Calculated properties

Q: What does LDA give for L12 Ni3In (remark: doubtful: the smearing may have much effect on the result)?
A: The largest atomic spin magnetic moment is 0.000 μB.

Task: estimate the r²SCAN result for neutral copper on the silver site (site 3 of 3) in Ag6Cu (I4/mmm) (Cu-rich limit, 35-atom supercell).
Answer: E_f 0.27 eV

Task: estimate the r2SCAN+SOC result for the neutral antimony self-interstitial in La5YSb6 (C2/m) (supercell size: 36 atoms).
Answer: D(E) averaged from about 0.4 eV below to about 0.4 eV above EF 0.201 states/eV per atom

Q: What does HISS give for Hf2Ir2CoNiAl2 (P-4m2)?
A: The D(E) averaged from about 0.4 eV below to about 0.4 eV above EF is 0.315 states/eV per atom, the spin polarisation in the vicinity of the Fermi level is 32.70 % and the largest atomic spin magnetic moment is 1.723 μB.

Q: What does HSE give for a neutral missing titanium atom (15-fold site) in Ti7Al6 (R-3m) (supercell size: 52 atoms)?
A: The D(E) averaged from about 0.4 eV below to about 0.4 eV above EF is 0.506 states/eV per atom.

Task: estimate the GGA-PBEsol result for neutral gold on the germanium site (next to 2 Au and 1 Ge) in Ba4Au5Ge3 (Cm) (supercell size: 36 atoms).
Answer: D(E) averaged from about 0.4 eV below to about 0.4 eV above EF 0.427 states/eV per atom

Q: What does GGA-PBEsol give for Sb substituting for Se in Au3VSe4 (P-43m) (1 in 16)?
A: The ΔE_sub is 0.81 eV.

Q: What does PET-OMat-S (machine-learned potential) give for a neutral Ir-on-Fe antisite (site 2 of 3) in VFe6Ir (P4/mmm) (32-atom cell, from the pure elements)?
A: The E_f is -0.13 eV.

Task: estimate the GGA-PBEsol result for MoCr2(10-10) surface (P6_3/mmc) (slab thickness = 8.2 Å).
Answer: D(E) averaged from about 0.2 eV below to about 0.2 eV above EF 1.325 states/eV per atom

Task: estimate the PET-MAD-S 1.6 (machine-learned potential) result for SrCaCu2P2 (P-3m1).
Answer: bulk elastic modulus 70 GPa

Task: estimate the HSE result for CuAgIn4As2Te4 (C222).
Answer: calculated VBM–CBM gap 0.50 eV

Q: What does HSE give for the (100) surface of ZrNbNO3 (P21) (10.0 Å film)?
A: The calculated VBM–CBM gap is 3.89 eV.

Task: estimate the HSE result for Ta5Pt(100) surface (C2/m) (slab thickness = 19.3 Å).
Answer: D(E) averaged from about 0.2 eV below to about 0.2 eV above EF 0.594 states/eV per atom

Task: estimate the PET-OMat-S (machine-learned potential) result for BaAg5Zn2(010) surface (Immm) (slab thickness = 11.4 Å).
Answer: surface formation energy 0.64 J/m^2

Q: What does HSE give for the (11-20) surface of HfTa2Nb2 (R-3m) (11.7 Å film) (remark: doubtful: it includes the strain energy of another functional's geometry)?
A: The surface formation energy is 2.26 J/m^2.

Task: estimate the GGA-PBEsol result for Ni7Ge2Si (I4/mmm).
Answer: formation energy -0.32 eV/atom

Q: What does GGA-PBEsol give for neutral tantalum on the arsenic site (8-fold site) in tantalum diarsenide (C2/m) (Ta-rich limit, 36-atom supercell)?
A: The E_f is 2.48 eV.

Task: estimate the EV93 result for BeZn4S3Te2 (R3m).
Answer: hole conductivity effective mass (directional harmonic mean) 0.354 m0

Q: What does HSE give for a (001) film of HfAg (about 13 Å thick, with Ta for the outermost Hf)?
A: The work function φ is 4.78 eV.

Task: estimate the HSE result for neutral antimony on the zirconium site in HfZrSbAs (P-6m2) (vs. pure elements, 32 atoms/cell) (remark: doubtful: it includes the strain energy of another functional's geometry).
Answer: E_f 3.90 eV

Task: estimate the HSE result for the (110) surface of LaNi3Zn2 (Cmcm) (18.4 Å film).
Answer: calculated VBM–CBM gap 0.00 eV

Q: What does GGA-PBEsol give for τ-manganese aluminum (P4/mmm)?
A: The D(E) averaged from about 0.4 eV below to about 0.4 eV above EF is 0.595 states/eV per atom, the spin polarisation in the vicinity of the Fermi level is -40.20 % and the largest atomic spin magnetic moment is 2.286 μB.
Measurements on MnAl (τ, P4/mmm) find an ordered moment of 1.94 μB (for Mn).

Q: What does MACE-MPA-0 (machine-learned potential) give for HfTi2Te4Se2 (C2/c) (remark: doubtful: it includes the strain energy of another functional's geometry)?
A: The ΔH_mix relative to HfTi2Se6 (P-31c) and HfTi2Te6 (P-31c) is -6.507 meV atom⁻¹.

Task: estimate the optB88-vdW result for Rb2InGaAs2O (Cm).
Answer: formation energy -0.94 eV/atom